First-principles data

hydroxylated (001) surface of anatase TiO2 with 4.7 terminal OH groups per nm², surface Ti atom (bonded to 5 O, and to N of the adsorbate; 1.5 Å below the adsorbate-free surface's top heavy atom) beside intact adsorbed NEt3, coverage = 0.78/nm2
functional: HSE06 ΔSCF on r2SCAN+rVV10 geometries
remark: the real surface's full reconstruction is left out; at best metastable, as a reacted form is lower; less sure for a transition metal in a compound
XPS chemical shift of Ti 2p3/2 from the substrate component: -0.22 eV

the reaction Rh(acac)(cod)* → Rh(CH3C(O)CHC(CH2)O)(cod)* + H* on Rh(111) precovered with 5.7 CO per nm², 1.57 nm² cell, acac: acetylacetonate, cod: 1,5-cyclooctadiene
functional: RPBE//rev-vdW-DF2
remark: any barrier to entering the layer is left out
energy of the activated complex relative to the reactant in the gas phase: 1.84 eV

Ru(acac)2(CO)2 adsorbed on Ru(0001) precovered with 7.5 O per nm², 1.59 nm² cell, acac: acetylacetonate
functional: rev-vdW-DF2
nearest-neighbor distance from adsorbate Ru to surface Ru: 2.90 Å
smallest bond length between O of the adsorbate and Ru of the surface: 2.09 Å
smallest bond length between C of the adsorbate and Ru of the surface: 1.94 Å
smallest bond length between H of the adsorbate and Ru of the surface: 1.95 Å
largest C-C bond length inside the adsorbate: 1.50 Å
longest Ru-O bond length in the adsorbate: 2.14 Å

2H-MoS2 (space group P63/mmc), Se on S's site next to interstitial H, 2H polytype, at the measured lattice, charge -1, atom: S with 1 H at 1.44 Å and 3 Mo at 2.43 to 2.73 Å, 1.4 Å from the defect
functional: r2SCAN
ground-state Bader charge of S: -0.43 e
change in S Bader charge relative to the perfect crystal: 0.19 e

fluorinated monoclinic HfO2(-111), with 18.3 F per nm², surface Hf atom (bonded to 4 F and 4 O; 2.3 Å below the adsorbate-free surface's top heavy atom; one of 4 alike) beside intact adsorbed NMe3, coverage 0.76 per nm²
functional: r2SCAN on r2SCAN+rVV10 geometries
remark: the surface is metastable, as it has a lower form; a bond of the surface opens
Bader charge on Hf in the ground state: 2.73 e
Bader charge on Hf in the core-hole state, including the charge of the hole: 2.92 e
initial-state ΔBE(Hf 4f7/2) range across like atoms (max − min): 0.24 eV

Si (silicon), defect pair of substitutional sulfur and substitutional nitrogen, spin magnetic moments of 0 and 1 μB in charge states +1 and 0, respectively
functional: HSE06
remark: depends on the cell's size
configuration coordinate displacement ΔQ for the +1/0 transition: 0.46 amu^½ Å
maximum displacement of any atom between the q = +1 and q = 0 geometries: 0.02 Å

unsupported 8-cation-layer (110) slab cleaved from ferroelectric o-Hf0.5Zr0.5O2 (Pca21), polar c axis, alternating Hf and Zr planes, 1 O adsorbed as peroxide on each surface per 37 Å² cell
functional: LDA on r2SCAN+rVV10 geometries
remark: not checked against measurements
surface energy per unit area (mean of both faces, relative to the crystal and free O2 at 0 K): 1.7 J/m^2
excess energy over the bulk monoclinic (P21/c) polymorph and free O2 molecules at 0 K: 519.2 meV per cation
parent bulk phase energy with the monoclinic (P21/c) bulk set to zero: 43.9 meV per cation
oxygen adsorption energy E_ads per adatom in the peroxo configuration, with respect to the clean film and O2 (exothermic if negative): -0.296 eV
vacuum-level difference ΔE_vac between the two sides (absolute value): 0.01 eV

CF2 adsorbed on hydroxylated monoclinic ZrO2(001), with 7.5 bridging OH per nm², coverage 0.93 per nm², reacted: split into CF (on O and Zr) and F (on Zr), 1 C-F bond opened
functional: rev-vdW-DF2//r2SCAN+rVV10
remark: not checked against measurements; other products may be lower
adsorption energy of the reacted state relative to the gas-phase molecule (negative if exothermic): -2.66 eV

bare Ta(110), ordered monolayer of the alkyne C14H26 (R-C≡CH → RCC* + ½ H2, R = dodecyl), 3.72 molecules per nm², 2 per cell
functional: optB88-vdW on rev-vdW-DF2 geometries
remark: not checked against measurements
ΔE_rxn per molecule (vs uncoated surface + gas, negative if favourable): -5.16 eV

(101)-oriented alpha-cristobalite SiO2 with 4.9 Q3 Si-OH surface sites per nm², band of the rock of OH2 bonded to La (mixed with the wag of OH2 bonded to La; one mode per cell) at the reacting site after the step La-O-H* + Hf(NMe2)4 → La-O-Hf(NMe2)3* + HNMe2 (earlier: LaCp3 binds at O-H and loses Cp as CpH, then H2O replaces the grafted group's Cp with OH, releasing CpH (twice)), in-plane cell area of 1.6 nm²
functional: rev-vdW-DF2
remark: such values missed their lab check in r2SCAN+rVV10; other bonds also changed, which the equation doesn't show; the product may have lower forms
harmonic frequency: 788 1/cm

reaction SiH2I2* → SiHI2* + H* on Si-terminated CoSi2(111) precovered with 0.7 iPr-dad per nm², 1.49 nm² cell, iPr-dad: 1,4-diisopropyl-1,4-diazabutadiene
functional: harmonic transition-state theory on rev-vdW-DF2
remark: this method missed its lab check on clean surfaces' barriers; the saddle is mainly another motion than the bond's breaking
base-10 logarithm of the forward reaction rate constant in s⁻¹ at 200 °C: 8.9
base-10 logarithm of the forward reaction rate constant in s⁻¹ at 300 °C: 9.5
base-10 logarithm of the forward reaction rate constant in s⁻¹ at 400 °C: 9.9
base-10 logarithm of the per-site reverse rate constant in s⁻¹ at 300 °C and unit coverages: -1.9
common logarithm of the reaction probability per surface collision from the gas phase at 300 °C, layer blocking not included: -1.9

mono-F-terminated Ge(110), one F per top-layer Ge, etch step (*Ge)(*GeF)2GeF + F(g) → (*GeF)2GeF2 + *Ge• (F• breaking the Ge-Ge back bond), surface area of 1.36 nm² per cell
functional: r2SCAN+rVV10
zero-point energy correction to the reaction energy, from separated reactants to product: 0.04 eV